Calculated properties

Q: What does vdW-DF-cx give for CaO2 (Pna21) (-2% biaxial strain in the (001) plane)?
A: The average volume per atom is 12.0 Å^3/atom.

Task: estimate the rVV10 result for SnPtSeS2 (C2/m, No. 12) (under biaxial strain of -2.25% in the (010) plane).
Answer: ΔE vs. the undeformed cell 4.249 meV/atom and half-trace of the in-plane stress tensor (compression negative) -1.269 GPa

Q: What does r²SCAN give for IrN2 (P21/c, No. 14) (under biaxial strain of +1.2% in the (010) plane)?
A: The ΔE vs. the undeformed cell is 7.379 meV/atom and the half-trace of the in-plane stress tensor (compression negative) is 10.47 GPa.

Q: What does LDA give for Zr4Ag3In (P4/mmm)?
A: The average volume per atom is 19.0 Å^3/atom.

Task: estimate the HSEsol+SOC result for GaCdZr4 (I422, No. 97) (uniaxially strained by -2% along [110]).
Answer: density of states within about 0.2 eV of the Fermi energy 0.742 states/eV per atom, ΔE vs. the undeformed cell 3.587 meV/atom and applied uniaxial stress (σ > 0 for tension) -2.199 GPa

Task: estimate the PET-OMAD-S (machine-learned potential) result for Ag2SrSiS3Se (P1, No. 1) (remark: without LO-TO splitting).
Answer: highest optical phonon frequency at Γ 502 cm^-1

Task: estimate the LDA result for SbAsP2 (Cm) (remark: doubtful: it relaxed to a cell whose proportions differ from the given one's by over 8%).
Answer: average volume per atom 22.4 Å^3/atom

Task: estimate the PBEsol result for Cu2RhMg (I4/mmm, No. 139).
Answer: average volume per atom 13.2 Å^3/atom

Task: estimate the PBEsol result for Ga2In4N5As (P3m1, No. 156).
Answer: elastic Debye temperature θD 314.2 K

Q: What does LDA give for Zr2SSeTe2 (P3m1) (-3% biaxial strain in the (0001) plane, other dimensions held)?
A: The density of states within about 0.2 eV of the Fermi energy is 0.314 states/eV per atom, the ΔE vs. the undeformed cell is 18.12 meV/atom and the half-trace of the in-plane stress tensor (compression negative) is -3.853 GPa.

Task: estimate the HSE06 result for Pt2LuSi2 (I4/mmm, No. 139) (at the lattice parameters of LuCr2Si2).
Answer: lowest zone-center optical phonon frequency (negative if imaginary) -28.32 cm^-1

Q: What does PET-OMat-S (machine-learned potential) give for Sn3ZnLi2Ti6 (C2/m, No. 12)?
A: The average volume per atom is 17.4 Å^3/atom.